We ran transition-state theory on ωB97M-V//r²SCAN+rVV10 on the reaction C5HF6O2* + H* → Hhfac at a full inhibitor layer of hexafluoroacetylacetone (enol) (bound by Hhfac + OH* → C5HO2F6* + H2O; 2.7 per nm²) on amorphous Al2O3 with 7.2 OH/nm² (surface cell area 1.11 nm²) (remark: r2SCAN+rVV10 missed its lab check on layers' densities and losses; one patch of a glass that a learned potential made; the loss may only thin the layer; the slab has a lower form) and found that its log₁₀ of the net reaction rate per surface site (s⁻¹) at 150 °C, side reactions ignored is -4.2, its log₁₀ of the net reaction rate per surface site (s⁻¹) at 250 °C, side reactions ignored is 0.2, its log₁₀ of the net reaction rate per surface site (s⁻¹) at 350 °C, side reactions ignored is 3.2 and its log₁₀ of the net reaction rate per surface site (s⁻¹) at 450 °C, side reactions ignored is 5.2. We ran r²SCAN + Landauer transport on S on the Ni site at the Σ3 (111)[1-10] symmetric tilt grain boundary of CsCl-type NiAl (areal solute density 1.76 atoms/nm²) (remark: this method missed its lab check on pure metals' clean boundaries; may not be converged) and found that its ΔRA relative to the clean boundary is 0.449 fΩ m², its resistance–area product (RA) is 1.15 fΩ m², its average reflection probability R is 55.4 % and its ballistic Landauer conductance per unit area is 0.4820 ×10¹⁵ S/m². When the aqueous species Co(C2O4)(OH)(H2O)3⁻ (octahedral, quartet, ligand bound by 2 carboxyl O; ligand, in any protonation state: oxalate) is calculated with B3LYP-D4/C-PCM with no outer waters, the maximum harmonic frequency ω_max is 3836 1/cm. When gaseous YO (name: yttrium monoxide) is calculated with binary-encounter-Bethe (BEB) theory on Hartree-Fock orbitals with an ωB97M-V threshold (remark: not checked against measurements; Hartree-Fock's electronic state may differ from DFT's), the ionization rate constant Kiz for Maxwellian electrons at Te = 2 eV is 2e-15 m³/s, the ionization rate constant Kiz for Maxwellian electrons at Te = 3 eV is 7.8e-15 m³/s, the ionization rate constant Kiz for Maxwellian electrons at Te = 5 eV is 2.6e-14 m³/s and the ionization rate constant Kiz for Maxwellian electrons at Te = 10 eV is 8.1e-14 m³/s.